Calculated properties

[PBE+D3(BJ)] (11-20)-oriented CuPt-ordered GaAlAs2 surface [R3m], 18.0 Å thick film: CBM depth below vacuum = 4.22 eV